Simulation summary

Calculations on the reaction Ru(EtCp)2 → Ru(EtCp)* + EtCp* (Ru(EtCp)2 = bis(ethylcyclopentadienyl)ruthenium) at a full inhibitor layer of acetic acid (bound by AcOH → C2H3O2* + ½ H2; 6.7 per nm²), less one molecule per cell, on clean (111) facet of Cu (1.48 nm² cell) with r2SCAN+rVV10 (remark: an unconfirmed saddle; the inhibitors move aside, over an unknown barrier) yield a r_TS(Ru–C), shortest of 5 reacting contacts of 3.46 Å, a reacting ruthenium–carbon distance at the transition state, longest of 5 of 5.16 Å, an interatomic distance between the reacting ruthenium and copper atoms at the transition state of 3.55 Å and an interatomic distance between the reacting carbon and copper atoms at the transition state of 4.56 Å.
With B2GP-PLYP-D3(BJ)//ωB97X-D3(BJ), we obtain for the gas-phase dissociative electron attachment e⁻ + SiMe2(NHSiMe3) → SiMe(NHSiMe3) + CH3⁻ (remark: not checked against measurements) a thermodynamic threshold (T = 0 K) of 2.18 eV.
Calculations on (Gd, F)-codoped Hf0.5Zr0.5O2 in the antipolar Pbca structure (3.12% cation and 1.56% anion substitution, respectively) (stress-free, one quasi-random Zr16Hf15GdO63F cell) with r2SCAN+rVV10 yield a mean Bader net atomic charge on gadolinium of 2.22 e, a mean Bader net atomic charge on hafnium of 2.73 e, a mean Bader net atomic charge on zirconium of 2.69 e, a mean Bader net atomic charge on oxygen of -1.36 e and a mean Bader net atomic charge on fluorine of -0.82 e.
Calculations on the aqueous cleavage of the Si-N bond of Si(NH2)2-NH in the ring Si(NH2)2NH(SiH2NH)2 (a cluster model of silicon nitride) by H3PO4 (3 further explicit waters, etchant at 1 mol/L, associative path) with LC-ωPBE-D3(BJ)/SMD//B3LYP-D4 (remark: this method missed its lab check; ωB97M-V's Si-N barriers are far below those from measured etch rates) yield a Gibbs free energy barrier at 25 °C (largest rise from the reactants or any preceding minimum) of 15.6 kJ mol⁻¹ and a log₁₀(k_TST/s⁻¹) per bond (25 °C, [etchant] = 1 M) of 10.1.
Calculations on a parallel-stacked PtSe2 (top)/HfS2 (bottom) bilayer in the AbC BcA configuration (sites lettered from the bottom, anions in capitals, strained to a common lattice) with rev-vdW-DF2 (remark: not checked against measurements) yield a potential step (top vacuum minus bottom vacuum) of 28.9 mV, an in-plane rigid-layer mode frequency of 12.0 cm⁻¹ and a LB mode frequency (rigid-layer approximation) of 27.6 cm⁻¹.
With harmonic transition-state theory on rev-vdW-DF2, we obtain for SiCl2F_ads → SiCl2_ads + F_ads on silicon-terminated Mo3Si(110) (remark: this method missed its lab check on barriers) a log10 of the rate constant of the forward reaction in s⁻¹ at 200 °C of 6.0, a log10 of the rate constant of the forward reaction in s⁻¹ at 300 °C of 7.3, a log10 of the rate constant of the forward reaction in s⁻¹ at 400 °C of 8.1 and a log10 of the reverse rate coefficient in s⁻¹ per surface site at 300 °C, for unit coverages of the reacting species of 9.7.
With ωB97M-V/C-PCM//B3LYP-D4, we obtain for the hydrolytic cleavage of Ge–H by liquid water in the GeH(SiH3)(OH)–H cluster representing SiGe (3 further explicit waters, in pure water, direct path with no adduct) (remark: this method missed its lab check; the change with temperature is unreliable; ωB97M-V's barriers for Ge and SiGe are far above those from measured etch rates) a log10 of the Eyring rate constant per bond (s⁻¹) in pure water at 80 °C of -13.7 and a log10 of the Eyring rate constant per bond (s⁻¹) in pure water at 160 °C of -10.3.
With ωB97X-D3(BJ), we obtain for the transition state for H2O + SiF(OSiH3)3 → HF + Si(OH)(OSiH3)3 in the gas phase (singlet path; second reactant: a molecular model of a fluoride; surface modeled: silica) a Si-O distance (forming bond) of 1.80 Å and a MBO of the forming Si–O bond of 0.83.
Calculations on ordinary-density a-SiO2 from a bond-switching model, with one extra Zn atom (Fermi level at mid-gap) with HSE06 on r2SCAN geometries (remark: not checked against measurements; the glass is a bond-switching model; no lower charge was tried) yield a charge state with the lowest formation energy of 0.00 e.
With hybrid DFT (HSE06), we obtain for W on Zr's site in monoclinic ZrO2 [P21/c] (net spin 1 μB at charge +1 and 2 μB at charge 0) (remark: the host also self-traps holes; from an extrapolated curve; such barriers missed their lab check, and real ones can be far lower) a height of the crossing point above the initial-state minimum in the configuration coordinate diagram, hole capture at q = 0 of 2.17 eV.
Calculations on tetragonal (P42/nmc) ZrO2 with Ba on 6.25% of the cation sites and compensating vacancies on 3.12% of the O sites (clamped to the polar phase's (001) plane at -2% biaxial strain, in its own lowest orientation, one quasi-random Zr30Ba2O62 cell) with r2SCAN+rVV10 (remark: the tetragonal cell is distorted, and is tetragonal only on average) yield a mean Bader net atomic charge on barium of 1.55 e, a mean Bader net atomic charge on zirconium of 2.68 e and a mean Bader net atomic charge on oxygen of -1.35 e.
Calculations on MoO2Br2_ads on molybdenum (111) with detailed balance with unit sticking on optB88-vdW//rev-vdW-DF2 (remark: the same calculation in rev-vdW-DF2 missed its lab check on binding energies) yield a lg(k_des/s⁻¹) at T = 200 °C of -48.4, a lg(k_des/s⁻¹) at T = 300 °C of -36.8 and a lg(k_des/s⁻¹) at T = 400 °C of -28.7.
With ωB97M-V//ωB97X-D3(BJ), we obtain for the gas-phase dissociative electron attachment e⁻ + CH3CO → CMe + O⁻ (parent molecule: acetyl radical) (remark: not checked against measurements) a thermodynamic threshold (T = 0 K) of 6.32 eV.
With ωB97M-V//ωB97X-D3(BJ), we obtain for the Cl⁻ + MoOCl3⁺ ion-pair channel of gas-phase MoOCl4 under electron impact (remark: not checked against measurements) a thermodynamic threshold (T = 0 K) of 7.09 eV.
With DFT (r2SCAN), we obtain for an interstitial N2 molecule in a-InGaO with In:Ga = 1:1 (charge 0, as an N2 molecule, with N bonded to no metal, and N bonded to no metal) (remark: a learned potential made the glass) a distance between the two bonded nitrogen atoms of 1.093 Å, a highest harmonic vibrational frequency of the defect atoms (host fixed) of 2403 cm⁻¹ and an average Bader charge of those N atoms of -0.04 e.
With HSE06 ΔSCF on r2SCAN+rVV10 geometries, we obtain for a C atom (in C8H19MoN2; bonded to N and 3 C; one of 2 alike) of the adsorbed product of the step O-Mo(NtBu)2(NMe2)* → O-MoH(NtBu)2* + MeN=CH2 (earlier: Mo(NtBu)2(NMe2)2 binds at O-H and loses NMe2 as HNMe2) on (101)-oriented α-cristobalite SiO2 with a single-silanol surface concentration of 4.9 × 10¹⁴ cm⁻² (coverage 0.61 per nm²) (remark: its lab check passed, but had no case like this; the product may have lower forms) a BE(C 1s) relative to E_vac of the surface prior to adsorption (single-line experimental calibration) of 291.27 eV.
With HSE06 ΔSCF on r2SCAN geometries, we obtain for the O atom (of those within 4 Å) whose 1s level changes most at an O vacancy holding one H (charge -1; with two electrons trapped on metals) in a-InZnO (In:Zn = 1:1) (remark: not checked against measurements; a learned potential made the glass; without the cell's charged background, about 0.2 eV higher per unit of positive charge; most sites may ionize in a larger cell; some sites aren't minima in HSE06; most sites are probably less stable than at charge +1) an O 1s core-level shift (CLS) averaged over 5 sites and referenced to the mean O binding energy in the defect-free film of -0.44 eV, a lowest O 1s core-level shift among 5 sites, relative to the mean O 1s binding energy of the defect-free film of -1.53 eV and a highest O 1s core-level shift among 5 sites, relative to the mean O 1s binding energy of the defect-free film of 0.14 eV.
Calculations on the gas-phase dissociative ionization e⁻ + InMe(NH3) → InMe + NH3⁺ + 2 e⁻ with B2GP-PLYP-D3(BJ)//ωB97X-D3(BJ) (remark: not checked against measurements) yield a thermodynamic threshold (T = 0 K) of 10.37 eV.
Calculations on the reaction [C4H10O3Si]H* + HfCp(NMe2)3 → [C4H10O3Si]Hf(C5H5)(NMe2)2* + HNMe2 (HfCp(NMe2)3 = (cyclopentadienyl)tris(dimethylamido)hafnium) at a full inhibitor layer of butyltrihydroxysilane (bound by Si(nBu)(OH)3 + OH* → SiC4H11O3* + H2O; 4.2 per nm²), less one molecule per cell, on amorphous HfO2 film surface with an areal OH density of 6.7/nm² (1.19 nm² cell) with rev-vdW-DF2//r2SCAN+rVV10 (remark: not checked against measurements; one patch of a glass that a learned potential made; the reference layer relaxed to a lower form) yield a reaction energy from the separated reactants to the adsorbed products of -0.98 eV.
Calculations on C2H6 adsorbed on bare Si0.5Ge0.5(100), with buckled dimers (p(2×2)) (coverage 0.82 per nm², intact) with r2SCAN+rVV10 (remark: one random arrangement of the alloy) yield a net QTAIM charge of the adsorbate of -0.02 e and a change in vacuum level on adsorption of -0.16 eV.
Calculations on a Zn atom (bonded to 4 O; 2.92 Å from the defect) at interstitial H (charge +1; as a hydroxyl; nearest metals Ga at 2.4 Å, Ga at 2.4 Å, Zn at 2.4 Å, Ga at 2.7 Å and Zn at 2.9 Å) in amorphous multicomponent oxide with In, Ga and Zn cations in a mole ratio of 1:2:1 with DFT (r2SCAN) (remark: not checked against measurements; a learned potential made the glass; without the cell's charged background, about 0.2 eV higher per unit of positive charge; with the core hole its sign may differ) yield an initial-state ΔBE(Zn 1s) vs. the Zn mean in the defect-free film of -0.08 eV and a ΔE_B(Zn 1s, initial state) with respect to the same site in the defect-free cell of 0.12 eV.
With DFT (r2SCAN), we obtain for an O atom (bonded to 1 In and 2 Ga at 1.83 to 2.16 Å) (the higher in coupling of 2 such) in amorphous multicomponent oxide with In, Ga and Zn cations in a mole ratio of 1:4:1 (defect-free, quenched sample 1) (remark: such values missed their lab check; a learned potential made the glass) a ¹⁷O C_Q of 5.41 MHz and a quadrupolar asymmetry of 0.32.
With r2SCAN-D4//ωB97X-D3(BJ), we obtain for gaseous PdBr⁺ (triplet, cation of: palladium monobromide) (remark: the singlet is spin-contaminated, so the true gap is probably about twice this) an electronic energy difference (singlet minus triplet) of 0.15 eV.
Calculations on a phosphorus vacancy defect complexed with a gallium vacancy defect in zinc-blende gallium phosphide [F-43m] (in its lowest form at each charge) with hybrid DFT (HSE06) (remark: not checked against measurements) yield a formation energy change ΔE_form at the VBM for defect charge +1 and a -1.5% hydrostatic change in cell volume of 29 meV, a formation energy change ΔE_form at the VBM for defect charge +1 and a +1.5% hydrostatic change in cell volume of -52 meV, a strain-induced change in formation energy of the defect in charge state +1 with the Fermi level at the valence band maximum, most favourable orientation, (001) biaxial strain of +2% of -58 meV, a change in defect formation energy at -1% strain under uniaxial stress along [110] for charge state +1, most favorable orientation, Fermi level at the VBM of 40 meV and a change in defect formation energy at +1% strain under uniaxial stress along [110] for charge state +1, most favorable orientation, Fermi level at the VBM of -31 meV.
With r2SCAN+rVV10, we obtain for a single CH4 molecule on suspended graphene with a one-ring hexavacancy whose 6 edge carbons are substituted by nitrogen (in its physisorption well) (remark: the molecule can also react with the sheet) an out-of-plane distance of the mass center from the middle plane of the sheet of 2.31 Å, an in-plane separation between the molecular center of mass (COM) and the center of the defect of 0.02 Å, a charge carried by the molecule according to Bader partitioning of -0.01 e, a distance between the closest pair of molecule H and sheet N atoms of 3.07 Å, a longest C-H bond length in the molecule of 1.092 Å and a maximum atomic displacement in the sheet of 0.01 Å.
Calculations on fluorine on the oxygen site complexed with boron on the magnesium site in B1 magnesium oxide (charge +1, Cs symmetry, atom: the defect's B, with 3 O and 3 Mg as neighbours) with DFT (r2SCAN) yield an on-site force constant along the stiffest axis (all other atoms fixed) of 20.3 eV/Å², an on-site force constant along the intermediate principal axis (all other atoms fixed) of 17.7 eV/Å² and an on-site force constant along the softest direction (all other atoms fixed) of 16.6 eV/Å².
With DFT (r2SCAN), we obtain for the Σ67(337)[1-10] symmetric tilt grain boundary of fcc Au (remark: not checked against measurements) a work of separation of the perfect crystal along the grain boundary planes of 2.04 J m-2.
Calculations on the band of the umbrella of CH3 bonded to N (mixed with the antisymmetric deformation of CH3 bonded to N; 3 modes per cell) at the reacting site after the step Si-H* + Hf(NEtMe)4 → Si-Hf(NEtMe)3* + HNEtMe on H-terminated Si(111) (one H per surface Si atom) (1.2 nm² cell) with DFT (PBEsol) (remark: the product may have lower forms) yield a harmonic band position averaged over modes with intensities as weights of 1379 cm⁻¹.
Calculations on rhombohedral (R3m) InGaZnO4 in which 6.25% of the In is replaced by Sc ([Sc] = 7.7×10²⁰ cm⁻³) (crystal with Ga and Zn in separate layers, periodic array of neutral dopants, at the undoped r2SCAN lattice, no spin-orbit coupling) with DFT (r2SCAN) (remark: not checked against measurements) yield a root-mean-square matrix element for electron scattering by dopants, multiplied by the cell volume, at wavevector transfer 0.60 Å⁻¹ and 1.09 eV from the band edge of 54 eV Å³.
With rev-vdW-DF2, we obtain for the reaction cyclo[CH2CH2CH2CH2CH]* → cyclo[CH2CH2CH2CHCH]* + H* on Ni/Si-terminated NiSi(010) (axes b < a < c) (remark: this method missed its lab check) a barrier height from the adsorbed reactant to the transition state of 1.03 eV.
Calculations on the Cl⁻ + SnCl(OH)2⁺ ion-pair channel of gas-phase SnCl2(OH)2 under electron impact with B2GP-PLYP-D3(BJ)//ωB97X-D3(BJ) (remark: not checked against measurements) yield a thermodynamic threshold (T = 0 K) of 8.37 eV.
With r2SCAN+rVV10 on rev-vdW-DF2 geometries, we obtain for an ordered monolayer of the phosphonic acid C12H27O3P (R-PO(OH)2 → RPO3* + H2, R = dodecyl) on clean Co(0001) single-crystal surface (3.81 molecules per nm², 1 per cell) (remark: this kind of calculation missed its lab check; such changes were mostly too negative) a WF shift vs. uncoated substrate of -0.81 eV.